Computed values

tetragonal Nb₄CoNi (space group I422) by r²SCAN -> plasma frequency 3.37 eV, rms Fermi velocity 2.60 ×10⁵ m/s, resistivity times mean free path 12.2 ×10⁻¹⁶ Ω m², lowest plasma frequency 3.34 eV, highest plasma frequency 3.43 eV, resistivity times mean free path along best axis 12.1 ×10⁻¹⁶ Ω m²
orthorhombic Sr₅Pd₂Ag₂ (space group Cmce) by r²SCAN -> plasma frequency 2.44 eV, rms Fermi velocity 3.54 ×10⁵ m/s, resistivity times mean free path 32.5 ×10⁻¹⁶ Ω m², lowest plasma frequency 2.37 eV, highest plasma frequency 2.56 eV, resistivity times mean free path along best axis 30.7 ×10⁻¹⁶ Ω m²
tetragonal Hf₂FeSi₂ (space group P4/mbm) by r²SCAN -> plasma frequency 3.10 eV, rms Fermi velocity 4.08 ×10⁵ m/s, resistivity times mean free path 22.8 ×10⁻¹⁶ Ω m², lowest plasma frequency 3.05 eV, highest plasma frequency 3.12 eV, resistivity times mean free path along best axis 22.2 ×10⁻¹⁶ Ω m²
monoclinic Ba₇Ca₅ (space group C2/m) by r²SCAN -> plasma frequency 1.59 eV, rms Fermi velocity 2.57 ×10⁵ m/s, resistivity times mean free path 54.0 ×10⁻¹⁶ Ω m², lowest plasma frequency 1.37 eV, highest plasma frequency 1.74 eV, resistivity times mean free path along best axis 47.4 ×10⁻¹⁶ Ω m²